{"compound": "beta-Si3N4", "space_group": "P63/m", "system": "C on Si's site next to Hf on Si's site, charge +1, spin 1/2, about C1 symmetry, nucleus: Si with 4 N at 1.73 Å, 1.73 Å from the atom with the most spin", "method": "PBEsol on HSE06 geometries", "remark": "the isotropic part lacks core polarization", "isotropic hyperfine constant a(²⁹Si) [MHz]": 24.2, "b(²⁹Si) (A∥ = a + 2b) [MHz]": 0.70}
{"compound": "(0001)-oriented wurtzite Al0.67Sc0.33N between shorted (111)-oriented platinum electrodes", "system": "8 cation planes thick, ordered alloy with zigzag chains of the rarer cation, fcc Pt strained to fit the film, abrupt single-domain model, polarized from bottom to top, with one N vacancy in the layer of cation plane 6 from the bottom, one per 55 Å², neutral cell, planes counted from the interface that the polarization points away from", "method": "r2SCAN+rVV10", "remark": "not checked against measurements", "electronic density of states D(EF) in cation layer 1 [per eV per cation]": 0.020, "electronic density of states D(EF) in cation layer 2 [per eV per cation]": 0.0030, "electronic density of states D(EF) in cation layer 3 [per eV per cation]": 0.00035, "electronic density of states D(EF) in cation layer 4 [per eV per cation]": 0.00010, "electronic density of states D(EF) in cation layer 5 [per eV per cation]": 0.00036, "electronic density of states D(EF) in cation layer 6 [per eV per cation]": 0.00088}
{"compound": "clean p(2×2)-reconstructed Si0.5Ge0.5(100) surface with asymmetric dimers", "system": "Al atom (bonded to 2 C and Cl, and to Ge of the surface) of intact adsorbed AlMe2Cl, adsorbed at a surface density of 0.82 × 10¹⁴ per cm²", "method": "r2SCAN on r2SCAN+rVV10 geometries", "remark": "one random arrangement of the alloy; at best metastable, as a reacted form is lower", "atoms-in-molecules (AIM) charge on Al in the ground state [e]": 2.19, "q_Bader(Al) with the core hole (hole charge included) [e]": 1.78, "increase in the adsorbate's Bader electron population with the core hole (an overestimate of the charge transfer)": 0.80}
{"compound": "bare GaN(10-10) following hydrogen adsorption, 4.1 × 10¹⁴ cm⁻² H added", "system": "cell area 0.99 nm²", "method": "r2SCAN+rVV10", "remark": "from a provisional projection", "arithmetic mean of the H-N ICOHP over added H atoms bonded to 1 N [eV]": -8.72, "ICOBI-derived mean bond order of H–N bonds formed by added H having 1 N in the first coordination shell": 0.86}
{"compound": "(110) facet of MgF2", "system": "ligand transfer F* + GeCl4 → Cl* + GeFCl3, which hands Cl to a top Mg atom (originally bonded to 5 F), cell area 1.58 nm²", "method": "rev-vdW-DF2//r2SCAN+rVV10", "remark": "not checked against measurements; the ligand ends on another atom", "ΔE_rxn (separated reactants → separated products) [eV]": 0.53}
{"compound": "ordered Hf0.5Zr0.5O2", "space_group": "No. 7", "system": "Sr_Hf–N_O complex, polar o-phase, alternating Hf/Zr (001) layers, q = +1, 3-coordinate O site, defect point group C1", "method": "DFT-r2SCAN", "average N–O bond length over 2 bonds to the defect N [Å]": 1.466, "net μ_spin [μ_B]": 0}
{"compound": "homogeneous gas-phase protolytic reaction between Mo(OH)3Cl and H2O producing Mo(OH)4 and HCl", "method": "collision-limit rate theory on ωB97M-V//ωB97X-D3(BJ)", "remark": "this method missed its lab check on rates; no saddle was found, and the real rate may be far lower", "log10 rate constant (upper bound, cm3 molecule-1 s-1, 100 °C, high-P limit)": -18.6, "log10 rate constant (upper bound, cm3 molecule-1 s-1, 200 °C, high-P limit)": -16.5, "log10 rate constant (upper bound, cm3 molecule-1 s-1, 300 °C, high-P limit)": -15.1, "log10 rate constant (upper bound, cm3 molecule-1 s-1, 400 °C, high-P limit)": -14.1}
{"compound": "diamond (carbon)", "system": "N_C–Mg_C complex, charge -1, atom: Mg with 1 N at 1.81 Å and 13 C at 1.83 to 2.58 Å, part of the defect", "method": "PBEsol ΔSCF on r2SCAN geometries", "remark": "such values missed their lab check, which had only other elements; one k-point can split like atoms by about 0.3 eV; the frozen core may make Mg's shifts 10 to 20% too large", "Mg 2p core-level binding energy shift relative to substitutional Mg on the C site in charge state -2 [eV]": 1.56}
{"compound": "sodium chloride", "space_group": "No. 225", "system": "sheared along [11-2] on (111), cell otherwise free to relax", "method": "DFT-PBEsol", "τ_true at shear strain γ = 21% [GPa]": 3.37, "τ_true at shear strain γ = 24.5% [GPa]": 3.77}
{"compound": "low quartz (silica)", "system": "O_i–Zr_Si complex, total magnetic moment 2 μB for q = +2 and 1 μB for q = +1", "method": "DFT-r2SCAN", "remark": "it has rearranged away from the named sites; from an extrapolated curve; such values missed their lab check", "energy released on relaxing charge state +2 from the equilibrium geometry of charge state +1 to its own [eV]": 1.74}
{"compound": "zircon-type hafnium silicate", "system": "F_O center, total magnetic moment 0 μB for q = +1 and 1 μB for q = 0", "method": "DFT-r2SCAN", "remark": "one charge is never the lowest (negative U); such values missed their lab check", "energy released on relaxing charge state +1 from the equilibrium geometry of charge state 0 to its own [eV]": 3.16}
{"compound": "a-InGaZnO (In:Ga:Zn = 5:1:6)", "system": "Zn atom (bonded to 4 O at 1.92 to 2.11 Å), non-defective cell, melt-quench realization 5", "method": "LAK on r2SCAN geometries", "remark": "such values missed their lab check; a learned potential made the glass", "⁶⁷Zn quadrupolar coupling constant C_Q [MHz]": 31.2}
{"compound": "loss of H⁺ and H2O from [Pb(C2H7O7P2)(H2O)4]⁺ to give [Pb(C2H6O7P2)(H2O)3] in water", "system": "ligand, in any protonation state: 1-hydroxyethane-1,1-diphosphonate", "method": "ωB97M-V/C-PCM//B3LYP-D4 with no outer waters and a literature proton hydration energy", "remark": "the same calculation in ωB97M-V/SMD missed its lab check", "negative base-10 logarithm of the acid dissociation constant at 25 °C": -3.3}
{"compound": "hafnium oxide", "space_group": "No. 29", "system": "Sc_Hf–N_O complex, charge +3, spin 1/2, on the O site with 3 Hf at a mean 2.10 Å, about C1 symmetry, nucleus: O with 4 Hf at 2.12 to 2.28 Å, 2.51 Å from the atom with the most spin", "method": "PBEsol on HSE06 geometries", "remark": "the electron may be partly the host's own", "isotropic ¹⁷O hyperfine constant A_iso [MHz]": -3.50, "anisotropic part b of the ¹⁷O hyperfine interaction (A∥ = a_iso + 2b) [MHz]": -3.58, "nuclear quadrupole coupling constant of ¹⁷O [MHz]": -1.36, "∫(ρ↑ − ρ↓) dV over the atom's Voronoi cell [electrons]": 0.022}
{"compound": "O_i in a-In-Ga-Zn-O (In:Ga:Zn = 1:2:1)", "system": "at a site where it rests at charge 0 as a peroxide ion, with O bonded to In at 2.11 Å, Zn at 2.11 Å, and O bonded to Ga at 1.85 Å, In at 2.32 Å", "method": "DFT-r2SCAN", "remark": "a learned potential made the glass; not checked against measurements, and a related check on crystals missed; a single hole may be bound too weakly; one site in one model", "(−1/0) CTL below the CBM [eV]": 1.20, "(−1/0) CTL above the VBM [eV]": 0.51, "(−2/−1) CTL above the VBM [eV]": 0.55}
{"compound": "4H-silicon carbide", "system": "Be_C center, 4H polytype, charge +3, spin 1/2, on the quasi-cubic site of C, about C1 symmetry, nucleus: Si with 3 C at 1.84 to 1.93 Å and 1 Be at 2.37 Å, 3.15 Å from the atom with the most spin", "method": "DFT-HSE06", "∫(ρ↑ − ρ↓) dV over the atom's Voronoi cell [electrons]": 0.088, "spin-up minus spin-down s occupation in the atom's PAW sphere [electrons]": 0.005, "local p-channel spin population (PAW-sphere projection) [electrons]": 0.018, "d-orbital spin population in the atom's PAW sphere [electrons]": 0.007}
{"compound": "non-crystalline Al2O3 with F, in reconstructed form", "system": "recoil ejection of AlF from the surface, outward-normal kick to the whole AlF group incl. shared ligands, 4 Al-O, 1 Al-F and 1 F-Al bonds to the surface, Al 2.99 Å below the highest atom, 1.11 nm² cell, 0 K", "method": "r2SCAN molecular dynamics", "remark": "not checked against measurements; a learned potential made the glass", "estimated outward kinetic energy Ek retained by AlF2 after ejection by a recoil of 21.05 eV [eV]": 2.32, "estimated outward kinetic energy Ek retained by AlF after ejection by a recoil of 23.88 eV [eV]": 4.85}
{"compound": "the gas-phase ligand exchange TiH3F + AlH3 → TiH4 + AlH2F", "method": "collision-limit rate theory on PW6B95-D3(BJ)//ωB97X-D3(BJ)", "remark": "not checked against measurements; no saddle was found, and the real rate may be far lower; the pair may be trapped as a complex", "log10 rate constant (upper bound, cm3 molecule-1 s-1, 100 °C, high-P limit)": -17.4, "log10 rate constant (upper bound, cm3 molecule-1 s-1, 200 °C, high-P limit)": -15.6, "log10 rate constant (upper bound, cm3 molecule-1 s-1, 300 °C, high-P limit)": -14.5, "log10 rate constant (upper bound, cm3 molecule-1 s-1, 400 °C, high-P limit)": -13.7}
{"compound": "bare zinc-blende ZnS(110)", "system": "intact adsorbed MoO2Cl2, adsorbed at a surface density of 0.82 × 10¹⁴ per cm²", "method": "r2SCAN on r2SCAN+rVV10 geometries", "change in vacuum level on adsorption (after minus before) [eV]": 0.07}
{"compound": "pristine NiAl(110)", "system": "ordered monolayer of the amine C18H39N (R-NH2 → RNH2*, R = octadecyl), packing density 4.33 molecules/nm², 1 per supercell", "method": "optB88-vdW on rev-vdW-DF2 geometries", "remark": "not checked against measurements", "monolayer formation energy per molecule from the uncoated substrate and the vapor (negative values favorable) [eV]": -2.86}
{"compound": "RhCl adsorbed on a MnP-type RhSi(011) slab (axes b < a < c), Si-terminated and precovered with 3.8 Cl per nm²", "system": "A = 1.58 nm²", "method": "optB88-vdW//rev-vdW-DF2", "remark": "the same calculation in rev-vdW-DF2 missed its lab check on clean surfaces; an adsorbed state may be short-lived", "shift in adsorption energy vs. the clean surface (positive if weaker) [eV]": -0.02}
{"compound": "Si(100)-(2×1):H,NH2 (one of each per dimer, NH2 at the same end of every dimer in a row)", "system": "band of the Si-N stretch of NH bonded to Mo and Si (mixed with the Mo-N stretch of NH bonded to Mo and Si; the higher in wavenumber of 2 such; one mode per cell) at the reacting site after the step N-H* + MoO2Cl2 → N-MoO2Cl* + HCl, simulation cell of 1.2 nm²", "method": "r2SCAN+rVV10", "remark": "the product may have lower forms", "average length of the stretching bonds [Å]": 1.772, "interatomic force constant along the bond axis, from the Cartesian Hessian [eV/Å²]": 14.6, "band composition (share of the assigned motion) [%]": 38}
{"compound": "gaseous In(C5Me5)Me2", "system": "name: dimethyl(pentamethylcyclopentadienyl)indium", "method": "G0W0@ωB97X-D3(BJ)//ωB97X-D3(BJ)", "remark": "not checked against measurements", "binding energy of the occupied level numbered 2 from the HOMO, degenerate sets counted once [eV]": 9.3, "binding energy of the occupied level numbered 3 from the HOMO, degenerate sets counted once [eV]": 10.5, "binding energy of the occupied level numbered 4 from the HOMO, degenerate sets counted once [eV]": 11.3, "binding energy of the occupied level numbered 5 from the HOMO, degenerate sets counted once [eV]": 12.0, "binding energy of the occupied level numbered 6 from the HOMO, degenerate sets counted once [eV]": 12.8, "binding energy of the occupied level numbered 7 from the HOMO, degenerate sets counted once [eV]": 13.3}
{"compound": "acid hydrolysis of the Ge–H bond in GeH3-H by aqueous H3O⁺", "system": "3 extra explicit H2O, [etchant] = 1 M, direct route, no adduct", "method": "ωB97M-V/SMD//B3LYP-D4", "remark": "this method missed its lab check; ωB97M-V's barriers for Ge and SiGe are far above those from measured etch rates", "gas-phase electronic component of the free-energy barrier at 25 °C [kJ/mol]": 84.8, "continuum solvation contribution to ΔG‡ at 25 °C [kJ/mol]": 11.8, "ΔZPE term of the free-energy barrier ΔG‡ at 25 °C [kJ/mol]": 3.9, "thermal enthalpy contribution to the Gibbs free energy of activation at 25 °C [kJ/mol]": -2.8, "contribution of the entropy of activation to ΔG‡ at 25 °C (−TΔS‡) [kJ/mol]": 46.6}